Calculated properties

At the r²SCAN level, LaRuGa3 (Pm-3m) shows a Ga 4s orbital occupancy per atom of 1.1, a normalized first moment of the occupied Ga 4s projected density of states about EF of -6.91 eV, a Ga 4p orbital occupancy per atom of 1.8 and a normalized first moment of the occupied Ga 4p projected density of states about EF of -3.36 eV.
According to r²SCAN, ScCo6Al5 (Cmmm) has a Sc 3d orbital occupancy per atom of 2.1, a normalized first moment of the occupied Sc 3d projected density of states about EF of -2.61 eV, a Co 3d orbital occupancy per atom of 8.0, a normalized first moment of the occupied Co 3d projected density of states about EF of -1.97 eV, an Al 3p orbital occupancy per atom of 2.4 and a normalized first moment of the occupied Al 3p projected density of states about EF of -4.06 eV.
At the r²SCAN level, Sr2AmNbO6 (P21/c) shows an O 2p orbital occupancy per atom of 5.0 and an occupied O 2p band centre relative to the VBM of -4.06 eV.
According to r²SCAN, trigonal Ag2Zn3Al4 (P3m1) has an Ag 4d orbital occupancy per atom of 9.8, a normalized first moment of the occupied Ag 4d projected density of states about EF of -5.44 eV, a Zn 3d orbital occupancy per atom of 10, a normalized first moment of the occupied Zn 3d projected density of states about EF of -7.89 eV, an Al 3p orbital occupancy per atom of 2.4 and a normalized first moment of the occupied Al 3p projected density of states about EF of -4.39 eV.
According to r²SCAN, tetragonal Sr2MgAg3Ga4 (P-4m2) has an Ag 4d orbital occupancy per atom of 9.7, a normalized first moment of the occupied Ag 4d projected density of states about EF of -5.20 eV, a Ga 4s orbital occupancy per atom of 1.5, a normalized first moment of the occupied Ga 4s projected density of states about EF of -6.07 eV, a Ga 4p orbital occupancy per atom of 2.7 and a normalized first moment of the occupied Ga 4p projected density of states about EF of -2.11 eV.
According to r²SCAN+U, CoTe6O13 (P-1) has a Co 3d orbital occupancy per atom of 7.2, an occupied Co 3d band centre relative to the VBM of -2.38 eV, a Te 5s orbital occupancy per atom of 1.4, an occupied Te 5s band centre relative to the VBM of -8.49 eV, a Te 5p orbital occupancy per atom of 1.9 and an occupied Te 5p band centre relative to the VBM of -4.69 eV.
According to r²SCAN+U, tetragonal Ba2CuPuO6 (I4/m) has a Ba 5p orbital occupancy per atom of 5.9, an occupied Ba 5p band centre relative to the VBM of -11.46 eV, a Cu 3d orbital occupancy per atom of 9.2, an occupied Cu 3d band centre relative to the VBM of -2.24 eV, a Pu 6d orbital occupancy per atom of 1.8 and an occupied Pu 6d band centre relative to the VBM of -3.85 eV.
At the r²SCAN+rVV10 level, monoclinic Ba3PI2 (C2/m) shows a Ba 5p orbital occupancy per atom of 6.0, a normalized first moment of the occupied Ba 5p projected density of states about EF of -14.77 eV, a P 3p orbital occupancy per atom of 5.0, a normalized first moment of the occupied P 3p projected density of states about EF of -2.28 eV, an I 5p orbital occupancy per atom of 5.7 and a normalized first moment of the occupied I 5p projected density of states about EF of -5.52 eV.
According to r²SCAN, monoclinic Sr2Ti4O9F2 (C2/m) has a Ti 3d orbital occupancy per atom of 2.0, an occupied Ti 3d band centre relative to the VBM of -3.04 eV, an O 2p orbital occupancy per atom of 4.9, an occupied O 2p band centre relative to the VBM of -2.12 eV, a F 2p orbital occupancy per atom of 5.7 and an occupied F 2p band centre relative to the VBM of -3.06 eV.
At the r²SCAN+rVV10 level, triclinic C8H8N2O (P-1) shows a N 2p orbital occupancy per atom of 3.6 and an occupied N 2p band centre relative to the VBM of -4.65 eV.
At the r²SCAN level, orthorhombic Tb6Ni2Ga (Immm) shows a Ga 4p orbital occupancy per atom of 2.5 and a normalized first moment of the occupied Ga 4p projected density of states about EF of -1.75 eV.
At the r²SCAN level, monoclinic Nb2Ir2SnSi (Pm) shows a Sn 5p orbital occupancy per atom of 2.9, an occupied Sn 5p band centre relative to the VBM of -2.96 eV, a Si 3p orbital occupancy per atom of 2.9 and an occupied Si 3p band centre relative to the VBM of -3.06 eV.
At the r²SCAN level, triclinic Zn2Ga5Al2 (P-1) shows an Al 3p orbital occupancy per atom of 2.2 and a normalized first moment of the occupied Al 3p projected density of states about EF of -4.61 eV.
According to r²SCAN+rVV10, tetragonal Cs2AuHgCl (P4/nmm) has a Cl 3p orbital occupancy per atom of 5.8 and an occupied Cl 3p band centre relative to the VBM of -4.17 eV.
According to r²SCAN+rVV10, Rb3LaCe2S6 (C2/m) has a Rb 4p orbital occupancy per atom of 6.0, an occupied Rb 4p band centre relative to the VBM of -11.80 eV, a La 5d orbital occupancy per atom of 1.7, a La 4f orbital occupancy per atom of 0.2, an occupied La 4f band centre relative to the VBM of -2.55 eV and a Ce 5d orbital occupancy per atom of 1.7.
According to r²SCAN+rVV10, orthorhombic Ca5Sb2P (Pnma) has a Sb 5s orbital occupancy per atom of 1.8, an occupied Sb 5s band centre relative to the VBM of -9.12 eV, a Sb 5p orbital occupancy per atom of 5.0, an occupied Sb 5p band centre relative to the VBM of -2.22 eV, a P 3p orbital occupancy per atom of 5.0 and an occupied P 3p band centre relative to the VBM of -2.56 eV.